Calculated properties

Task: estimate the r2SCAN+rVV10 result for AuFr5PoO2 (P4/mmm, tetragonal).
Answer: ⟨V_Bader⟩(Fr) 43.0 Å3, ⟨V_Bader⟩(Au) 34.8 Å3, ⟨V_Bader⟩(Po) 65.3 Å3 and ⟨V_Bader⟩(O) 16.1 Å3